First-principles data

With r²SCAN, we obtain for PZT 75/25 (Pb4Zr3TiO12) (space group Pm) a net magnetization of 0.00 Bohr magnetons per atom.
With r²SCAN, we obtain for beta-V4As3 a net magnetization of 0.00 Bohr magnetons per atom.
With r²SCAN, we obtain for Y4PtAg3 (space group Im-3m) a net magnetization of 0.00 Bohr magnetons per atom.
Calculations on Ba3Ir (space group P63/mcm) with r²SCAN yield a net magnetization of 0.00 Bohr magnetons per atom.
Calculations on Sc2Ni2Sn (space group P4/mbm) with PBEsol yield a net magnetization of 0.00 Bohr magnetons per atom.
With r2SCAN+rVV10, we obtain for Ca2Mg2CuAs3 (space group P63/mmc) a net magnetization of 0.00 Bohr magnetons per atom.
Calculations on ScNb3O9 (space group P21/m) with HSE06 yield a net magnetization of 0.00 Bohr magnetons per atom.
Calculations on chalcopyrite LiGaTe2 (space group I-42d) with r2SCANh yield a net magnetization of 0.00 Bohr magnetons per atom.
With r2SCAN+D4, we obtain for wülfingite (zinc dihydroxide) a net magnetization of 0.00 Bohr magnetons per atom.
With r2SCAN+rVV10, we obtain for rock-salt radium selenide (space group Fm-3m) a net magnetization of 0.00 Bohr magnetons per atom.
Calculations on YZrNi2 (space group P21/m) with r²SCAN yield a net magnetization of 0.00 Bohr magnetons per atom.
Calculations on Bi2InSe4 (space group R-3m) with r2SCAN+rVV10 yield a net magnetization of 0.00 Bohr magnetons per atom.
Calculations on ScTiB4 (space group P6/mmm) with r2SCAN+rVV10 yield a net magnetization of 0.00 Bohr magnetons per atom.
With r2SCAN+rVV10, we obtain for PdZnIn (space group Pnma) a net magnetization of 0.00 Bohr magnetons per atom.
With r2SCAN+rVV10, we obtain for La2GaN3 (space group C2/c) a net magnetization of 0.00 Bohr magnetons per atom.
Calculations on Ti5Al2CN2 (space group R-3m) with r²SCAN yield a net magnetization of 0.00 Bohr magnetons per atom.
Calculations on Na2CuP (space group Cmcm) with HSE06 yield a net magnetization of 0.00 Bohr magnetons per atom.
Calculations on SmZrSn (space group I4/mmm) with r²SCAN (remark: 4f moments left out) yield a net magnetization of 0.55 Bohr magnetons per atom.
With r²SCAN, we obtain for La2Pt3Ge (space group Pmm2) a net magnetization of 0.00 Bohr magnetons per atom.
Calculations on Cs2WO4 (space group Pnma) with r2SCAN+rVV10 yield a net magnetization of 0.00 Bohr magnetons per atom.
With r²SCAN, we obtain for bismuth iridate pyrochlore a net magnetization of 0.00 Bohr magnetons per atom.
Calculations on rutile magnesium difluoride (space group P42/mnm) with r²SCAN yield a net magnetization of 0.00 Bohr magnetons per atom.
With HSE06, we obtain for NaCu3TiSe4 (space group P-43m) a net magnetization of 0.00 Bohr magnetons per atom.
With r²SCAN, we obtain for Au2InGa (space group Pmmn) a net magnetization of 0.00 Bohr magnetons per atom.